DFT results

(1 0 0)-oriented Pd$_{4}$Cu$_{3}$Sb surface [Pmma] | r2SCAN+rVV10 | surface energy 1.54 J/m²
(0001)-oriented Ni3Ti-type HfPt$_{3}$ surface | r²SCAN | surface energy 1.97 J/m²
(2 1 1)-oriented chalcopyrite ZnGeP$_{2}$ surface [I-42d] | r²SCAN | surface energy 0.97 J/m²
Rh4In3Ga [P4/mmm], (104) surface | r²SCAN | surface energy 1.26 J/m²
V2GaN [P63/mmc], (10-11) surface | r²SCAN | surface energy 1.86 J/m²
(0 0 1)-oriented Hf$_{2}$Ag surface [I4/mmm] | r²SCAN | surface energy 1.48 J/m²
(0 0 1)-oriented Ag$_{2}$BeSnTe$_{4}$ surface [I-42m] | r2SCAN+rVV10 | surface energy 0.42 J/m²
Mn3Co8Si5 [Pm-3m], (110) surface | r²SCAN | surface energy 2.22 J/m²
SrMn2P2 [I4/mmm], (001) surface | r²SCAN | surface energy 0.72 J/m²
(1 1 0)-oriented LiRhIn$_{2}$ surface [Fm-3m] | PBEsol | surface energy 1.03 J/m²
(3 1 -2)-oriented Er$_{2}$RhGa$_{3}$ surface [Cm] | r2SCAN+rVV10 | surface energy 1.49 J/m²
(2 0 1)-oriented ThSc$_{3}$Sb$_{4}$ surface [Cmmm] | r2SCAN+rVV10 | surface energy 0.73 J/m²
quadruple perovskite CeCu3Mn4O12(110) | r²SCAN | surface energy 1.32 J/m²
(10-13)-oriented ZnTe surface [P6$_{4}$22] | r2SCAN+rVV10 | surface energy 0.47 J/m² [expt.: ZnTe (F-43m): surface energy 0.56 J/m² ((110) face, fracture energy, fracture experiments)]
(1 0 1)-oriented LaAu$_{4}$In$_{2}$ surface [I4/mmm] | r²SCAN | surface energy 0.71 J/m²
(0 1 0)-oriented Sr$_{2}$ZnMoO$_{6}$ surface [P2$_{1}$/c] | r²SCAN | surface energy 0.92 J/m²
(2 1 1)-oriented U$_{3}$Ge surface [Pm-3m] | r²SCAN | surface energy 1.55 J/m²
(1 1 0)-oriented Li$_{2}$PdSb surface [F-43m] | r2SCAN+rVV10 | surface energy 0.94 J/m²
(3 1 0)-oriented half-Heusler ThNiSn surface, spin polarisation off | r²SCAN | surface energy 1.47 J/m²
AgHf14ZrO32 [P1], (01-2) surface | r²SCAN | surface energy 1.47 J/m²
(1 0 2)-oriented Cu$_{2}$BeSnSe$_{4}$ surface [I-4] | r2SCAN+rVV10 (remark: may be polar) | surface energy 0.64 J/m²
V8N [P42/mnm], (110) surface | r²SCAN | surface energy 2.69 J/m²
(1 1 0)-oriented SrIn$_{2}$S$_{4}$ surface [Pnma] | r2SCAN+rVV10 | surface energy 0.82 J/m²
SiTe [R3m], (01-12) surface | r2SCAN+rVV10 | surface energy 0.40 J/m²